[one-shot HSE06 on r2SCAN+rVV10 orbitals and geometries] freestanding (010)-oriented nonpolar Pbcn HfO2 thin film with a thickness of 6 cation layers, indexed on a 4.9 × 5.7 × 5.2 Å cell, with 1 H2O taken up on each face per 25 Å² cell (remark: not checked against measurements; it may have no barrier to the lower form; sensitive to the arrangement of H; only metastable): IP − IP_bare (each from the bulk valence band edge and averaged over both faces) = -0.57 eV
[r2SCAN+rVV10] free-standing (100) slab of tetragonal (P42/nmc) Hf0.5Zr0.5O2 with 8 cation layers, indexed on a 3.6 × 3.6 × 5.2 Å cell, Hf and Zr in alternate planes, with 1 H2O taken up on each face per 37 Å² cell (remark: not checked against measurements; the bare film is only metastable; it may have no barrier to the lower form; sensitive to the arrangement of H; only metastable): IP − IP_bare (each from the bulk valence band edge and averaged over both faces) = -0.44 eV
[one-shot HSE06 on r2SCAN+rVV10 orbitals and geometries] unsupported 8-cation-layer ZrO2 (011) slab cleaved from the antipolar Pbca phase, indexed on a 10.1 × 5.3 × 5.1 Å cell, with 6 H2O taken up on each face per 74 Å² cell (remark: not checked against measurements; some molecules are loosely bound and turn easily; sensitive to the arrangement of H): IP − IP_bare (each from the bulk valence band edge and averaged over both faces) = -0.63 eV